DFT results

formula	system	functional	remark	ligand uptake energy (negative = exothermic) [eV]
non-crystalline GaF₃	reaction Ga(acac)* + F* + Sn(acac)2(g) → Ga(acac)2* + SnF(acac)(g) at a top Ga atom (originally bonded to 5 F), in-plane supercell area: 1.39 nm2	RPBE//r²SCAN+rVV10	not checked against measurements; a state may be metastable; one site of one small amorphous model	0.59
β-ZrF₄(100) surface	reaction Zr(PMe3)* + PMe3(g) → Zr(PMe3)2* at a top Zr atom (originally bonded to 6 F), in-plane supercell area: 1.54 nm2	RPBE//r²SCAN+rVV10	not checked against measurements; a state may be metastable	1.13